DFT results

Ru6Pd5Ni (space group Immm)
functional: GGA-PBEsol
formation enthalpy: 0.26 eV atom⁻¹

tetragonal FeO3Y (space group P4mm, tetragonal)
functional: BEEF-vdW
remark: not the ground state; doubtful: it includes the strain energy of another functional's geometry
formation enthalpy: -2.29 eV atom⁻¹

tetragonal Cu2HgS4Si (space group I-42m, tetragonal)
functional: r²SCAN
formation enthalpy: -0.50 eV atom⁻¹

trigonal CGe13Si2 (space group P3m1, trigonal)
functional: PET-OMAD-S (machine-learned potential)
formation enthalpy: 0.18 eV atom⁻¹

tetragonal NiPtW6 (space group P4/mmm, tetragonal)
functional: rSCAN
remark: doubtful: it includes the strain energy of another functional's geometry
formation enthalpy: 0.13 eV atom⁻¹

Sn6Si3C (space group I-4m2)
functional: TM
remark: doubtful: it includes the strain energy of another functional's geometry
formation enthalpy: 0.37 eV atom⁻¹

Ca2NbO3 (space group C2/m)
functional: r²SCAN
remark: doubtful: a missing or small moment may come from starting with too little spin, or none
formation enthalpy: -2.59 eV atom⁻¹

orthorhombic CaCo2In8Sr (space group Pmm2, orthorhombic)
functional: r²SCAN
formation enthalpy: -0.26 eV atom⁻¹

orthorhombic Be3STe3Zn (space group Ima2, orthorhombic)
functional: HSE
formation enthalpy: -0.58 eV atom⁻¹

Mg4SSe3 (space group Pmm2)
functional: GGA-PBEsol
formation enthalpy: -1.26 eV atom⁻¹

PbCdTe2 (space group P4/mmm)
functional: GGA-PBEsol
formation enthalpy: -0.06 eV atom⁻¹

GeH3F (space group P21/c)
functional: rMS-RPBEl
remark: doubtful: it includes the strain energy of another functional's geometry
formation enthalpy: -0.48 eV atom⁻¹